1. AgAu4Rb (Cmmm): DFT (r2SCAN) room-temperature resistivity 13.2 micro-ohm cm
2. aluminum monosulfide (P63/mmc): hybrid DFT (HSE06) volume 24.3 Å^3/atom
3. Bi3LuSr3 (Pnma): r2SCAN+rVV10 ΔHf -1.07 eV atom⁻¹
4. Cd5P2I4 (P31m): r2SCAN+rVV10 ΔHf -0.45 eV atom⁻¹
5. Ti4TeO11 (P-1), elements: Te and Ti: hybrid DFT (HSE06) formation energy E_f of the most favorable Te–Ti swap defect 0.96 eV
6. SnAs (C2/m), (20-1) surface: r2SCAN+rVV10 specific surface energy 0.20 J/m^2
7. Ge3Si4Sr (P-3m1): DFT (r2SCAN) shear modulus μ 55 GPa, Young's modulus E 132 GPa
8. ScTiN2 (I41/amd), spin-orbit: if heavy: DFT (r2SCAN) phonon-limited resistivity at room temperature along the most conductive direction (r2SCAN, with any spin-orbit correction) 21.45 micro-ohm cm, resistivity along the most resistive direction divided by that along the least resistive (r²SCAN, any spin-orbit correction included) 1.30, phonon-limited resistivity at 77 K from the Ziman formula (r2SCAN, including any spin-orbit correction) 1.56 micro-ohm cm, d ln ρe-ph/dT at room temperature (r2SCAN, SOC-corrected where applicable) 0.453 % per K, r2SCAN Drude scattering time τ of electrons at room temperature, including any SOC correction 7.0 fs, plasma frequency (r2SCAN, with any SOC correction) 5.48 eV
9. Ba4BiNSe (I4mm), temperature: 600, bands: hse06, carriers: holes, doping: 19: AMSET without the carriers' screening of phonons (r2SCAN's bands fitted to HSE06's, with spin-orbit coupling) AMSET thermopower at 600 K for 10¹⁹ cm⁻³ hole doping 312 μV K⁻¹, maximum p-type power factor at 600 K from AMSET 3.0 μW/(cm K²), doping-optimised p-type AMSET power factor along the most favourable axis at 600 K 4.4 μW/(cm K²), AMSET peak σS² along the most favorable axis divided by σS² along the least favorable axis at equal p-type doping and 600 K 28.7, figure of merit zT at 600 K and optimal hole doping, using an assumed value of κl 0.16
10. Tb3Al (P63/mmc): DFT (r2SCAN) (remark: 4f moments left out; the magnetic order is undecided) net magnetic moment μ 0.17 μ_B/atom
11. alpha-magnesium silver antimonide: r2SCAN+rVV10 ΔHf -0.26 eV atom⁻¹
12. Bi6LiNaPbSn (R3m): r2SCAN+rVV10 signed distance to the hull of all other phases (positive above) 56 meV/atom, energy of cohesion 2.57 eV atom⁻¹, total DOS at the Fermi energy 0.09 per eV per atom
13. Au3BrRb4 (P4/mmm): DFT (r2SCAN) theoretical band gap 1.03 eV
14. lead(IV) sulfide (P2), temperature: 300, bands: hse06, carriers: holes, doping: 19: AMSET (r2SCAN's bands fitted to HSE06's, with spin-orbit coupling) AMSET thermopower at room temperature for 10¹⁹ cm⁻³ hole doping 255 μV K⁻¹
15. As2GaGeNaSi2 (R3m): r2SCAN+rVV10 volume 23.1 Å^3/atom
16. O12RbTi2V3 (R-3c): r2SCAN+U shear modulus μ 42.3 GPa, Young's modulus E 111 GPa